Simulation summary

Ge(100)-(2×1) with the dangling bond of each dimer atom saturated by H, band of the rock of CH3 bonded to C (the 2nd highest in wavenumber of 4 such; 3 modes per cell) at the reacting site after the step Ge-H* + Hf(NEtMe)4 → Ge-Hf(NEtMe)3* + HNEtMe, computational cell 1.3 nm² in area / rev-vdW-DF2 (remark: not checked against measurements; the product may have lower forms) / infrared intensity I<sub>⊥</sub> (per cell, field perpendicular to the surface plane): 9.0 km/mol